Calculated properties

Compound & Symmetry & System & Method & Remark & Result \\
\hline
Cs$_2$KRhCl$_6$ & Fm-3m & Tl incorporated on the K sublattice, 1 in 4 & DD-r2SCANH & - & calculated max. energy gap near E$_F$ 5.306 eV; calculated highest occupied to lowest unoccupied eigenvalue gap 5.306 eV \\
InGa$_7$Sb$_8$ & Pmm2 & neutral Li at an interstitial site, 32-atom cell & hybrid DFT (HSE06) & - & calculated max. energy gap near E$_F$ 0.583 eV; calculated highest occupied to lowest unoccupied eigenvalue gap 0.000 eV \\
Lu$_2$MoO$_6$ & I-42m & Y incorporated on the Lu sublattice, 1 in 8 & DD-r2SCANH & - & calculated max. energy gap near E$_F$ 6.069 eV; calculated highest occupied to lowest unoccupied eigenvalue gap 6.069 eV \\
AgGeAsO$_5$ & C2/c & neutral As vacancy, 32-atom cell & hybrid DFT (HSE06) & doubtful & calculated max. energy gap near E$_F$ 1.244 eV \\
tetragonal SiS$_2$ & - & - & DFT (LDA) & - & calculated max. energy gap near E$_F$ 3.247 eV; calculated highest occupied to lowest unoccupied eigenvalue gap 3.247 eV \\
Ag$_2$Cr$_2$SiS$_6$ & C2/m & P incorporated on the S sublattice (3-fold site), 1 in 18 & DFT (r2SCAN) & not the ground state & calculated max. energy gap near E$_F$ 0.389 eV; calculated highest occupied to lowest unoccupied eigenvalue gap 0.347 eV \\
Mg$_3$BN$_3$ & P4/mmm & - & TASK & - & calculated max. energy gap near E$_F$ 1.409 eV; calculated highest occupied to lowest unoccupied eigenvalue gap 1.409 eV \\
Cd$_3$Zn$_2$S$_4$Te & C2 & In incorporated on the Cd sublattice (site 1 of 3), 1 in 9 & hybrid DFT (HSE06) & - & calculated max. energy gap near E$_F$ 1.064 eV; calculated highest occupied to lowest unoccupied eigenvalue gap 0.000 eV \\